Calculated properties

Q: What does PET-OMAD-S (machine-learned potential) give for SiGeO4 in Cmmm?
A: The average volume per atom is 9 A^3/atom.